DFT results

## ZrCd3 [Pm-3m, no. 221], (1 1 1)-oriented surface, film 15.0 angstroms in thickness
r2SCAN results
density of states within about 0.2 eV of the Fermi level: 0.737 states/eV per atom

## RhPd5 [P4/mmm]
r2SCAN results
lattice constant a: 2.753 Å
lattice constant c: 11.65 Å
density: 11.94 g/cm³
mean distance to the nearest neighbour: 2.726 Å
shortest distance between two atoms: 2.700 Å

## InAs
HSEsol results
calculated widest gap near the Fermi level: 0.426 eV
calculated gap between filled and empty levels: 0.426 eV
measured: band gap = 0.36 eV (zincblende, 300 K, direct)

## Ti2RuNiSb2 [I-42d, no. 122], (1 1 0)-oriented surface, film 8.5 angstroms in thickness
PBEsol results
ionization energy: 4.27 eV

## MgPt6Bi [P4/mmm, no. 123], neutral Pt monovacancy (next to 4 Mg and 8 Pt), periodic cell with 32 atoms
r2SCAN results
density of states within about 0.4 eV of the Fermi level: 0.492 states/eV per atom

## Mn5Si3-type Nb5Si3, Ga atom occupying a Si lattice site, on 1 of 12 sublattice sites
r2SCAN results
substitution energy: 0.73 eV

## Nb4VSn2 [R-3m]
HSE06 results
net moment: 0.18 μB/atom

## ScNi5Ga7 [Imm2]
PBEsol results
energy of formation: -0.49 eV/atom

## Cu3AsSe4 [I-42m], Co substituting for As, 1 in 4
r2SCAN results
lattice constant a: 5.524 Å
lattice constant c: 11.05 Å
mean distance from the doped site to its 4 nearest neighbours: 2.330 Å
change in volume per atom: -1.623 %

## LuVO4 [P2/c, no. 13], (0 0 1)-oriented surface, film 7.6 angstroms in thickness
HISS results
ionization energy: 9.14 eV

## SrNiZnGe2 [F222, no. 22]
HSE06 results
density of states within about 0.4 eV of the Fermi level: 0.331 states/eV per atom

## ordered Al0.75Ga0.25As [P-43m, no. 215]
PBE0 results
calculated band gap: 2.62 eV
measured: Al0.75Ga0.25As (alloy, F-43m): band gap = 2.0 eV (300 K, indirect, Schottky barrier photoresponse)